Simulation summary

[r²SCAN ΔSCF on r²SCAN+rVV10 geometries] bare Co(0001), surface Co atom (bonded to 9 Co, and to 2 C of the adsorbate; 0.3 Å above the adsorbate-free surface's top heavy atom) beside intact adsorbed CoCp(CO)2, coverage 1.19 per nm² (remark: its lab check passed, but had no case like this; its calibration, in a metal, may not carry over; about the mean of a spin-split line): Co 2p3/2 binding energy (referenced to the Fermi level, calibrated to one measured line) = 778.31 eV